{"compound": "strontium iridium oxide (Sr5Ir6O18)", "space_group": "#204", "method": "r2SCAN", "ε_2 at 3 eV excluding the intraband (Drude) term": 5.3, "ε_2 at 5 eV excluding the intraband (Drude) term": 4.0}
{"compound": "manganese gallium nitride (Mn7GaN2)", "space_group": "#123", "method": "r2SCAN", "ε_2 at 3 eV excluding the intraband (Drude) term": 14, "ε_2 at 5 eV excluding the intraband (Drude) term": 8.2}
{"compound": "yttrium zirconium phosphide (Y3ZrP4)", "space_group": "#65", "method": "r2SCAN", "ε_2 at 0.5 eV excluding the intraband (Drude) term": 1.2, "ε_2 at 0.75 eV excluding the intraband (Drude) term": 1.7, "ε_2 at 1 eV excluding the intraband (Drude) term": 2.0, "ε_2 at 1.25 eV excluding the intraband (Drude) term": 5.0, "ε_2 at 1.5 eV excluding the intraband (Drude) term": 6.2, "ε_2 at 2 eV excluding the intraband (Drude) term": 8.5}
{"compound": "PrRuSi2", "space_group": "P21/m", "method": "r2SCAN", "ε_2 at 3 eV excluding the intraband (Drude) term": 14, "ε_2 at 5 eV excluding the intraband (Drude) term": 9.6}
{"compound": "Ta2Ru5AlB2", "space_group": "P4/mbm", "method": "r2SCAN", "ε_2 at 0.5 eV excluding the intraband (Drude) term": 42, "ε_2 at 0.75 eV excluding the intraband (Drude) term": 16, "ε_2 at 1 eV excluding the intraband (Drude) term": 15, "ε_2 at 1.25 eV excluding the intraband (Drude) term": 14, "ε_2 at 1.5 eV excluding the intraband (Drude) term": 15, "ε_2 at 2 eV excluding the intraband (Drude) term": 21}
{"compound": "Zr5NbRh4 intermetallic", "space_group": "#123", "method": "r2SCAN", "ε_2 at 3 eV excluding the intraband (Drude) term": 13, "ε_2 at 5 eV excluding the intraband (Drude) term": 13}
{"compound": "Cu3Ag intermetallic", "space_group": "#12", "method": "r2SCAN", "ε_2 at 3 eV excluding the intraband (Drude) term": 6.0, "ε_2 at 5 eV excluding the intraband (Drude) term": 5.2}
{"compound": "La2Ni2Sn3 intermetallic", "space_group": "#63", "method": "r2SCAN", "ε_2 at 3 eV excluding the intraband (Drude) term": 14, "ε_2 at 5 eV excluding the intraband (Drude) term": 8.7}
{"compound": "Ca3Mg4Au4", "space_group": "Immm", "method": "r2SCAN", "ε_2 at 3 eV excluding the intraband (Drude) term": 5.2, "ε_2 at 5 eV excluding the intraband (Drude) term": 4.1}
{"compound": "Sr2Au7In2", "space_group": "C2/m", "method": "r2SCAN", "ε_2 at 3 eV excluding the intraband (Drude) term": 5.6, "ε_2 at 5 eV excluding the intraband (Drude) term": 4.8}
{"compound": "HfTiSi", "space_group": "P-62m", "method": "r2SCAN", "ε_2 at 0.5 eV excluding the intraband (Drude) term": 49, "ε_2 at 0.75 eV excluding the intraband (Drude) term": 34, "ε_2 at 1 eV excluding the intraband (Drude) term": 28, "ε_2 at 1.25 eV excluding the intraband (Drude) term": 35, "ε_2 at 1.5 eV excluding the intraband (Drude) term": 42, "ε_2 at 2 eV excluding the intraband (Drude) term": 19}
{"compound": "Ba2MgIn6 intermetallic", "space_group": "#164", "method": "r2SCAN", "ε_2 at 3 eV excluding the intraband (Drude) term": 13, "ε_2 at 5 eV excluding the intraband (Drude) term": 3.3}
{"compound": "ZrIr4Zn2Sn", "space_group": "P4/mmm", "method": "r2SCAN", "ε_2 at 0.5 eV excluding the intraband (Drude) term": 42, "ε_2 at 0.75 eV excluding the intraband (Drude) term": 46, "ε_2 at 1 eV excluding the intraband (Drude) term": 41, "ε_2 at 1.25 eV excluding the intraband (Drude) term": 25, "ε_2 at 1.5 eV excluding the intraband (Drude) term": 22, "ε_2 at 2 eV excluding the intraband (Drude) term": 20}
{"compound": "Zr2MnIr intermetallic", "space_group": "#123", "method": "r2SCAN", "ε_2 at 3 eV excluding the intraband (Drude) term": 13, "ε_2 at 5 eV excluding the intraband (Drude) term": 12}
{"compound": "ScHf5Zn6", "space_group": "Immm", "method": "r2SCAN", "ε_2 at 0.5 eV excluding the intraband (Drude) term": 15, "ε_2 at 0.75 eV excluding the intraband (Drude) term": 23, "ε_2 at 1 eV excluding the intraband (Drude) term": 30, "ε_2 at 1.25 eV excluding the intraband (Drude) term": 27, "ε_2 at 1.5 eV excluding the intraband (Drude) term": 30, "ε_2 at 2 eV excluding the intraband (Drude) term": 25}
{"compound": "Sr2TiNbO6", "space_group": "P4/mmm", "method": "r2SCAN+U", "ε_2 at 0.5 eV excluding the intraband (Drude) term": 0.75, "ε_2 at 0.75 eV excluding the intraband (Drude) term": 0.25, "ε_2 at 1 eV excluding the intraband (Drude) term": 0.09, "ε_2 at 1.25 eV excluding the intraband (Drude) term": 0.06, "ε_2 at 1.5 eV excluding the intraband (Drude) term": 0.08, "ε_2 at 2 eV excluding the intraband (Drude) term": 0.01}